First-principles data

1. SeTe (P3_121): hybrid DFT (HSE06) calculated electronic band gap 1.02 eV; vs observed: Se0.5Te0.5 (alloy, P3121): optical gap 0.75 eV (approximate, nominal composition, optical absorption)
2. Mg3MnTe4 (magnesium manganese telluride) (I-42m): hybrid DFT (HSE06) calculated electronic band gap 3.16 eV
3. δ-NbNi3: PBEsol+DMFT at 600 K with a fixed double counting relative DMFT spectral weight of the magnetic ions at the poorer gap edge (taken as 0 for no gap or a gap set by a wide band) 0.00 %
4. Li4Sr3P4 (lithium strontium phosphide) (Immm): r2SCAN+rVV10 ΔEf -1.10 eV per atom
5. YTiSi (F-43m): DFT (r2SCAN) maximum on-site magnetic moment 1.38 μ_B, μ_0M_s 0.00 T, absolute spin polarisation at the Fermi level 0.00 %, energy by which FM order is favored over the best competing order -9 meV per magnetic atom
6. intermetallic Fe9Co7 (Pm-3m): the RPA on formation and cohesion (on r2SCAN's orbitals) (remark: from ferromagnetic hcp Co) E_f (RPA) -0.105 eV per atom
7. Ti3C (Immm): DFT (r2SCAN) ρ 4.42 g/cm^3, energy relative to competing phases 80 meV per atom, energy of cohesion 5.90 eV per atom, total DOS at the Fermi energy 0.90 per eV per atom
8. SrCd2As2 (P-3m1): the RPA on the bulk modulus (on r2SCAN's orbitals) RPA bulk modulus 56.9 GPa
9. intermetallic Fe7Co (Im-3m), double counting: fixed, bands: pbesol, kelvin: 600: PBEsol+DMFT at 600 K with a fixed double counting relative DMFT spectral weight of the magnetic ions at the poorer gap edge (taken as 0 for no gap or a gap set by a wide band) 0.00 %
10. Sc2Ti3Si4 (Pnma), (021) surface: DFT (r2SCAN) E_surf 1.87 J/m^2
11. LiInTe2 (I-42d): HSE06+D3 calculated electronic band gap 2.47 eV; vs observed: band gap 1.5 eV (tetragonal, direct)
12. CdGe2MgP4 (I-4): DFT (r2SCAN) ΔEf -0.29 eV per atom